First-principles data

formula	space group	case	method	remark	energy of substitution [eV]
La2W2O9	P-1	Hf substituting for W (5-fold site), 1 in 4	DFT-r2SCAN	doubtful: two programs disagree under PBEsol	1.31
trigonal HfS3SnTe	P3m1, #156	P-for-S substitution (site 1 of 3), sublattice concentration 1/12	HSE06+D3(BJ)	doubtful: it includes the strain energy of another functional's geometry	2.39
trigonal Al4AsN2P	P3m1, #156	Se-for-As substitution, sublattice concentration 1/4	DFT-HSE06	doubtful: it includes the strain energy of another functional's geometry	-0.01
TiTa2	I4/mmm	Sn substituting for Ta, 1 in 18	r2SCAN+SOC	doubtful: it includes the strain energy of another functional's geometry	-1.13